Simulation summary

* am-InGaZnO4, O atom (bonded to 1 Ga and 2 Zn; 2.98 Å from the defect) at interstitial H (charge -1; as a hydroxyl; nearest metals Zn at 2.3 Å, Zn at 2.5 Å, Ga at 2.6 Å, Zn at 2.6 Å and Ga at 2.7 Å): r²SCAN (remark: not checked against measurements; a learned potential made the glass; metals trap two of the electrons, and in HSE06 such forms are almost never as stable as charge +1; without the cell's charged background, about 0.2 eV higher per unit of positive charge; with the core hole its sign may differ) initial-state ΔBE(O 1s) vs. the O mean in the defect-free film -0.63 eV, initial-state chemical shift of the O 1s XPS binding energy from the same atom's defect-free value -0.59 eV